DFT results

- SrAl$_{2}$PtPb (I4mm): DFT-HSE06 bulk elastic modulus 71 GPa
- CoCu (Pm$\bar{3}$m): r²SCAN+rVV10 V/N 11.0 A^3/atom